{"formula": "Mg3Pd4Ga2", "sg": "P-3m1", "xc": "DFT-r2SCAN", "mean atomic volume [Å³/atom]": 15.4}
{"formula": "Fe₅Mn₄Zr", "sg": "P4/mmm", "case": "at 6 GPa", "xc": "DFT-PBEsol", "mean atomic volume [Å³/atom]": 11.2}
{"formula": "Al₄Cr", "sg": "I4/m", "case": "spins alternating (001) planes", "xc": "DFT-r2SCAN", "mean atomic volume [Å³/atom]": 15.0}
{"formula": "PdPtTa₆", "sg": "Pm3̄", "case": "+1.6% uniaxial strain along [111]", "xc": "DFT-r2SCAN", "mean atomic volume [Å³/atom]": 17.4}
{"formula": "MoTa₂W₄", "sg": "R3̄m", "case": "-1.2% uniaxial strain along [0001]", "xc": "PET-OMat-S (machine-learned potential)", "mean atomic volume [Å³/atom]": 16.6}
{"formula": "AlCoCu", "sg": "I4mm", "case": "+1.5% uniaxial strain along [100]", "xc": "PET-OMat-S (machine-learned potential)", "mean atomic volume [Å³/atom]": 12.0}
{"formula": "CoPtTi₄", "sg": "P4/mmm", "xc": "MACE-MPA-0 (machine-learned potential)", "mean atomic volume [Å³/atom]": 15.2}
{"formula": "Hf₂P₄Pd₄Ti", "sg": "Pm", "case": "-0.75% uniaxial strain along [001]", "xc": "GAM", "mean atomic volume [Å³/atom]": 15.6}
{"formula": "WPtSe2Te2", "sg": "P-3m1", "xc": "vdW-DF-C09", "mean atomic volume [Å³/atom]": 23.3}
{"formula": "CaPd2SiP", "sg": "I4mm", "case": "-1% uniaxial strain along [100]", "xc": "DFT-r2SCAN", "mean atomic volume [Å³/atom]": 16.9}
{"formula": "Fe₅Ni₆Pd", "sg": "Immm", "xc": "EAM (force field)", "mean atomic volume [Å³/atom]": 11.6}
{"formula": "Al₂CrNi₃", "sg": "Cmmm", "xc": "SevenNet-0 (machine-learned potential)", "mean atomic volume [Å³/atom]": 12.0}
{"formula": "AlGa₆PSb₆", "sg": "Imm2", "case": "-3% biaxial strain in the (001) plane", "xc": "r²SCAN+rVV10", "mean atomic volume [Å³/atom]": 26.2}
{"formula": "Ag₃Cu₅", "sg": "P2/m", "case": "+3% biaxial strain in the (001) plane", "xc": "DFT-PBEsol", "mean atomic volume [Å³/atom]": 13.6}
{"formula": "Te₄TiZr", "sg": "P2/m", "case": "-2.4% biaxial strain in the (100) plane", "xc": "rev-vdW-DF2", "mean atomic volume [Å³/atom]": 27.2}
{"formula": "P₁₄SnZn", "sg": "Pnma", "case": "+1.5% uniaxial strain along [010]", "xc": "DFT-HSE06", "mean atomic volume [Å³/atom]": 21.4}